Crystal; Space group; Theory; Result; experiment
PbTl4Te3; I4/mcm, no. 140; HSE06, corrected for spin-orbit coupling; formation enthalpy -0.31 eV/atom; -
ferroelectric NbLiO3; R3c, no. 161; r²SCAN; "isotropic modulus of rigidity 67.9 GPa; isotropic Young's modulus 171 GPa; Poisson's ratio of a randomly oriented polycrystal 0.259; C11 210 GPa; C12 63.9 GPa; C13 69.9 GPa"; shear modulus = 68 GPa, Young's modulus = 170 GPa, Poisson's ratio = 0.258 (trigonal, single crystal, 293 K, Hill average of single-crystal constants, adiabatic, resonance), C11 = 200 GPa (single crystal, constant electric field), C12 = 53 GPa (trigonal, single crystal, 298 K), C13 = 75 GPa (single crystal, constant field)